Simulation summary

r²SCAN+rVV10 gives CoCp(CO)2 adsorbed on hydroxylated hexagonal La2O3(0001), with 10.0 OH per nm² (coverage 0.83 per nm², intact) (remark: one of several forms of this termination; the surface is metastable, as it has a lower form; a bond of the surface opens) a d_min(C_ads-La_surf) of 3.09 Å, a d_min(O_ads-La_surf) of 2.55 Å, a d_min(C_ads-O_surf) of 1.27 Å, a length of the shortest O-H···O H-bond, measured from the surface H atom to the acceptor of 2.23 Å, a largest change in carbon-oxygen bond length on adsorption of 0.185 Å and a largest change in cobalt-carbon bond length on adsorption of 0.153 Å.